Simulation summary

| formula | space group | functional | remark | result |
|---|---|---|---|---|
| NP2V6 | No. 12 | r2SCAN meta-GGA | - | stiffness coefficient c44 139 GPa; stiffness coefficient c55 139 GPa; stiffness coefficient c66 151 GPa; stiffness coefficient c15 6.5 GPa; stiffness coefficient c25 8.5 GPa; stiffness coefficient c35 -9.7 GPa |
| BaCaNi | No. 11 | r2SCAN+rVV10 | elastically unstable | volumetric mass density 3.79 g cm⁻³ |
| KLiZnSe2 | I-4m2 | r2SCAN+SOC | - | valence-band spin-splitting energy 0.00 meV; conduction-band spin splitting 0.00 meV; spin-splitting parameter α of the conduction band 0.06 eV Å |
| Cl2Ni3O10Se4 | No. 12 | r2SCAN+U | - | mean Bader charge on nickel atoms 1.35 e; mean Bader charge on selenium atoms 2.10 e; mean Bader charge on chlorine atoms -0.62 e; mean Bader charge on oxygen atoms -1.12 e |
| AgNb2 | No. 69 | r2SCAN meta-GGA | metallic, and in good metals electrons carry most of the heat | Pugh's ductility index (B/G) 2.77; longitudinal sound velocity 4.88 km/s; speed of sound (transverse waves) 2.41 km/s; Debye-averaged speed of sound 2.71 km/s; Debye temperature 310 K; κ_min 0.80 W m⁻¹ K⁻¹ |
| K2O12ScTe3 | No. 166 | r2SCAN meta-GGA | - | theoretical band gap Eg 0.00 eV |
| As3LaSi | No. 33 | HSE06 hybrid DFT | - | theoretical Eg (direct) 0.81 eV |
| As4Pd | No. 14 | r2SCAN meta-GGA | - | atomic volume 20.4 Å³ per atom |